DFT results

| crystal | theory | shortest bond between an Hf atom of the adsorbate and an Hf atom of the surface [angstrom] | shortest Cl–Hf bond length between adsorbate and surface [angstrom] | shortest N–Hf bond length between adsorbate and surface [angstrom] | r_max(Hf–C), adsorbate-internal bonds [angstrom] | longest carbon-carbon bond length in the adsorbate [angstrom] | Hf-Cl bond length of the adsorbed species [angstrom] |
|---|---|---|---|---|---|---|---|
| HfCp2NCl adsorbed on Hf/N-terminated HfN(100) | rev-vdW-DF2 | 3.64 | 2.65 | 1.93 | 2.60 | 1.43 | 2.58 |